Calculated properties

the post-reaction complex of the ligand exchange In(CH3)3 + TiCl4 → In(CH3)2Cl + Ti(CH3)Cl3 in the gas phase (spin singlet) was studied in ωB97X-D3(BJ), where its length of the In–C bond that is cleaved in the reaction equals 5.04 angstrom, its In–C Mayer BO (bond cleaved in the reaction) equals 0.00, its length of the Ti–Cl bond that is cleaved in the reaction equals 2.46 angstrom, its Ti–Cl Mayer BO (bond cleaved in the reaction) equals 0.63, its r_In–Cl (bond formed during the reaction) equals 2.54 angstrom and its In-Cl Mayer bond order (bond formed by the reaction) equals 0.43.